First-principles data

DFT (PBEsol) gives NiVAs2 (Pmn21) (-0.8% uniaxial strain along [100]) a density of states N(E) averaged over approximately EF ± 0.2 eV of 0.707 states/eV per atom, a spin polarisation of the electronic states near the Fermi level of -22.65 %, a maximum spin magnetic moment on a single atom of 0.648 Bohr magnetons, a strain energy Es of 0.311 meV atom⁻¹ and a uniaxial stress (tension positive) of -0.763 GPa. DFT (PBEsol) predicts that EuMnBi2 (P4/nmm) (on the lattice of CaMnBi2) (remark: doubtful) has a density of states N(E) averaged over approximately EF ± 0.2 eV of 1.063 states/eV per atom and a spin polarisation of the electronic states near the Fermi level of 56.51 %. DFT (PBEsol) predicts that an ultrathin sheet of FeS has a density of states N(E) averaged over approximately EF ± 0.2 eV of 0.503 states/eV per atom. DFT-LDA predicts that TiS₂ (P-3m1, #164) (under biaxial strain of -3% in the (0001) plane) has a density of states N(E) averaged over approximately EF ± 0.2 eV of 0.252 states/eV per atom, a mean carrier speed at the Fermi energy of 4.731 10⁵ m/s, a strain energy Es of 19.33 meV atom⁻¹ and an average in-plane stress (tensile positive) of -6.115 GPa. DFT (PBEsol) gives PtPdTe₂ (P-3m1, #164) (under an applied pressure of 4 GPa) a density of states N(E) averaged over approximately EF ± 0.2 eV of 0.510 states/eV per atom. DFT (PBE) gives A15 GaMo₃ (under uniaxial strain of +1.5% in the [001] direction) a density of states N(E) averaged over approximately EF ± 0.2 eV of 0.466 states/eV per atom, a strain energy Es of 3.620 meV atom⁻¹ and a uniaxial stress (tension positive) of 5.204 GPa. DFT (PBEsol) predicts that In₂CuGeO₆ (P-6m2, #187) has a density of states N(E) averaged over approximately EF ± 0.2 eV of 0.122 states/eV per atom, a spin polarisation of the electronic states near the Fermi level of 12.63 % and a maximum spin magnetic moment on a single atom of 0.603 Bohr magnetons. DFT (PBEsol) gives Al₂AsSb (P4/mmm, #123) (lattice parameters set to Al₂PSb values) a density of states N(E) averaged over approximately EF ± 0.2 eV of 0.486 states/eV per atom and a mean carrier speed at the Fermi energy of 6.518 10⁵ m/s.